compound  case  theory  remark  energetically favoured defect charge q throughout the energy gap of single-layer WSe₂ [e]
dangling bond on an O atom bonded to two Hf, near the interface between amorphous HfO₂ and 1L WSe₂  1.5 Å into the amorphous HfO2 from interface 1  HISS  one site in one model; shallow levels aren't counted; a metastable neutral radical may be missing  -1